First-principles data

| Compound | Space group | System | Theory | Remark | Isotropic ²⁷Al hyperfine coupling a [MHz] | Axial ²⁷Al hyperfine coupling b (A∥ = a + 2b) [MHz] |
|---|---|---|---|---|---|---|
| wurtzite AlN | P63mc | N on Al's site, charge -1, spin 1/2, about Cs symmetry, nucleus: Al with 4 N at 1.87 to 2.06 Å, 3.12 Å from the atom with the most spin, mean of 2 alike | DD-PBE0 on HSE06 geometries | the isotropic part lacks core polarization | 27.6 | 2.58 |
| alpha-Al2O3 | R-3c | Si on Al's site next to a vacancy of Al, charge +1, spin 3/2, about C3 symmetry, nucleus: Al with 6 O at 1.80 to 2.07 Å, 1.94 Å from the atom with the most spin, mean of 3 alike | HSE06 | the ground state is unsure; the isotropic part lacks core polarization | -5.47 | 0.47 |